Computed values

r2SCAN+rVV10 run on rutile TiO₂ supercell (8 formula units) with 4 Zr substituting for Ti, single SQS, zero stress, space group Cm, ideal rutile axes with a ≤ b (remark: this method missed its lab check; the cell is polar, so this may be a frozen ferroelectric's response; its symmetry isn't settled; undoped rutile TiO2 comes out much too soft) finished: soft-mode frequency along the a axis = 11 1/cm, wavenumber of the soft transverse optical phonon polarised along b = 11 1/cm, soft-mode frequency (E ∥ c) = 75 1/cm, relative weight of the soft mode in the phonon part of the permittivity (E ∥ a) = 0.98, soft-mode dielectric strength normalised to the sum over all polar phonons (E ∥ b) = 0.98, proportion of the ionic dielectric response along c arising from the soft phonon = 0.53
LDA run on rutile TiO2 with 2 La for Ti and 1 O vacancy in 8 formula units, lowest arrangement found, (110) film clamped to the lattice of SnO2, space group P1, the ideal rutile cell's axes a ≤ b (remark: the same calculation in r2SCAN+rVV10 missed its lab check; the rutile cell is probably only metastable; the rutile cell is partly reconstructed; functionals disagree on how polar it is; for one orientation of the dopants; r2SCAN+rVV10 missed a lab check of how strain shifts anatase's soft mode; undoped rutile TiO2 comes out much too soft) finished: soft-mode frequency along the a axis = 109 1/cm, wavenumber of the soft transverse optical phonon polarised along b = 217 1/cm, soft-mode frequency (E ∥ c) = 55 1/cm, relative weight of the soft mode in the phonon part of the permittivity (E ∥ a) = 0.09, soft-mode dielectric strength normalised to the sum over all polar phonons (E ∥ b) = 0.12, proportion of the ionic dielectric response along c arising from the soft phonon = 0.26
LDA run on rutile TiO₂ with 2 Gd_Ti and 1 V_O per 16-f.u. cell, energetically most favorable arrangement found, stress-free (P1), referred to the ideal rutile cell with a ≤ b (remark: the same calculation in r2SCAN+rVV10 missed its lab check; the rutile cell is partly reconstructed; the rutile cell can't hold a distortion that may lower it; the cell is polar, so this may be a frozen ferroelectric's response; undoped rutile TiO2 comes out much too soft) finished: soft-mode frequency along the a axis = 239 1/cm, wavenumber of the soft transverse optical phonon polarised along b = 246 1/cm, soft-mode frequency (E ∥ c) = 54 1/cm, relative weight of the soft mode in the phonon part of the permittivity (E ∥ a) = 0.13, soft-mode dielectric strength normalised to the sum over all polar phonons (E ∥ b) = 0.13, proportion of the ionic dielectric response along c arising from the soft phonon = 0.46
PBEsol run on rutile TiO2 with 1 Al for Ti and 1 F for O in 8 formula units, lowest arrangement found, (001) film at -2% biaxial strain, space group Cm, the ideal rutile cell's axes a ≤ b (remark: the same calculation in r2SCAN+rVV10 missed its lab check; r2SCAN+rVV10 missed a lab check of how strain shifts anatase's soft mode; undoped rutile TiO2 comes out much too soft) finished: soft-mode frequency along the a axis = 64 1/cm, wavenumber of the soft transverse optical phonon polarised along b = 64 1/cm, soft-mode frequency (E ∥ c) = 110 1/cm, relative weight of the soft mode in the phonon part of the permittivity (E ∥ a) = 0.15, soft-mode dielectric strength normalised to the sum over all polar phonons (E ∥ b) = 0.15, proportion of the ionic dielectric response along c arising from the soft phonon = 0.63